When Pb at the Mg position (Pb$_\text{Mg}$) in MgO (magnesium oxide) (1 out of 27) is calculated with rev-vdW-DF2, the computed widest gap near the Fermi level is 2.675 eV and the computed gap between filled and empty levels is 2.675 eV. Experiment gives undoped MgO (rocksalt, Fm-3m) a band gap of 7.5 eV (approximate value). When the (100) surface plane of Ca$_{3}$Cu$_{4}$Ga$_{4}$ (space group I$\bar{4}$3m) (film 11.2 angstroms in thickness) is calculated with r2SCAN+D4, the work function is 4.3 eV. When GdTi7C8 (space group P4/mmm) (far pair) is calculated with DFT-HSE06, the density of states within about 0.4 eV of the Fermi level is 0.157 states/eV per atom, the spin polarisation near the Fermi level is -1.01 %, the net spin moment of the cell is 14.01 μB and the largest spin moment on one atom is 6.867 μB. When Cr$_{2}$GeS$_{4}$Se$_{2}$V (space group P1) is calculated with DFT-PBEsol, the computed band gap is 0.0 eV. When a neutral Cu-site vacancy (V$_\text{Cu}$) in a sheet of CuSO$_{4}$ (copper sulfate) (24-atom host supercell) is calculated with DFT (LDA), the net spin moment of the cell is 1 μB and the largest spin moment on one atom is 0.554 μB. When the (001) surface plane of LaSbO$_{4}$ (lanthanum orthoantimonate) (space group C2/c) (film 6.1 angstroms in thickness) is calculated with r2SCAN+D4, the ionization energy is 5.8 eV. We ran MACE-MPA-0 (machine-learned potential) on Cd at the Ga position (Cd$_\text{Ga}$) in GaMg$_{6}$Zn (space group Amm2) (1 out of 8) and found that its substitution energy is 0.1 eV. When orthorhombic MgPdCuO4 (space group Imma) is calculated with DFT-HSE06, the computed widest gap near the Fermi level is 1.792 eV, the computed gap between filled and empty levels is 1.792 eV and the largest spin moment on one atom is 0.725 μB. When Sn at the Bi position (Sn$_\text{Bi}$) in Bi$_{2}$FeZr$_{6}$ (space group P31m) (1 out of 6) is calculated with DFT-PBEsol, the substitution energy is -0.3 eV. When a neutral Se-on-S antisite in HfTiS2Se2 (space group P2/m) (24-atom cell, from the pure elements) is calculated with rev-vdW-DF2, the defect formation energy is 0.5 eV. When the (0001) surface plane of Ag$_{3}$Mg (space group P6$_{3}$/mmc) (film 7.1 angstroms in thickness) is calculated with DFT-HSE06 (remark: doubtful: it includes the strain energy of another functional's geometry), the surface energy is 0.8 J/m2. We ran AM05 on AlCo$_{2}$Zr$_{2}$ (space group Immm) and found that its density of states within about 0.4 eV of the Fermi level is 0.929 states/eV per atom. We ran PET-OMAD-S (machine-learned potential) on a neutral Pd-site vacancy (V$_\text{Pd}$) (site 1 of 3) in InPd$_{5}$Sc$_{6}$ (space group C2/m) (24-atom cell, chemical potentials of the pure elements) and found that its defect formation energy is 2.2 eV. When Zr at the Y position (Zr$_\text{Y}$) in YAG (YAG) (1 out of 12) is calculated with DFT-r2SCAN, the net spin moment of the cell is 1 μB and the largest spin moment on one atom is 0.459 μB. We ran DFT-r2SCAN on neutral H in an interstitial position (H$_\text{i}$) in antiperovskite rubidium auride oxide (space group Pm$\bar{3}$m) (40-atom host supercell) (remark: doubtful) and found that its net spin moment of the cell is 0.000 μB and its largest spin moment on one atom is 0.097 μB. We ran r2SCAN+rVV10 on a neutral S vacancy (site 2 of 4) in Hf2TaS4Se2 (space group P3m1) (36-atom cell) and found that its mean outward shift of the defect site's first shell of neighbours is 0.420 Å and its largest shift of a host atom is 0.454 Å. When the (001) surface plane of CuIrS$_{2}$ (space group C2/m) (film 12.2 angstroms in thickness) is calculated with DFT-PBEsol, the surface energy is 0.9 J/m2. When the (11$\bar{2}$0) surface plane of AlIn$_{2}$N$_{3}$ (space group P$\bar{3}$m1) (film 9.4 angstroms in thickness) is calculated with r2SCAN+D4, the work function is 4.6 eV. We ran r2SCAN+rVV10 on a neutral C-site vacancy (V$_\text{C}$) in C$_{2}$Cr$_{3}$Ga (space group P6$_{3}$/mmc) (48-atom cell, chemical potentials of the pure elements) and found that its defect formation energy is 1.4 eV. We ran DFT-HSE06 on a nanosheet of BiSbSnTe$_{4}$ and found that its electron affinity is 4.3 eV. When a neutral Pt-on-Pd antisite (site 3 of 5) in PtPd12Bi3 (space group P4/mmm) (32-atom cell) is calculated with DFT-r2SCAN, the density of states within about 0.4 eV of the Fermi level is 0.710 states/eV per atom. We ran PET-OMat-S+D3(BJ) (machine-learned potential) on HgMgSeTe$_{3}$Zn$_{2}$ (space group Cm) and found that its bulk modulus is 45 GPa. We ran DFT-PBEsol on Fe$_{15}$GaGe$_{4}$ (space group P4/mmm) and found that its energy of formation is -0.1 eV/atom. When a neutral Au-on-Ir antisite defect (Au$_\text{Ir}$) in AuIn$_{4}$IrSr$_{2}$ (space group Amm2) (32-atom cell, chemical potentials of the pure elements) is calculated with SevenNet-0 (machine-learned potential), the defect formation energy is -0.4 eV.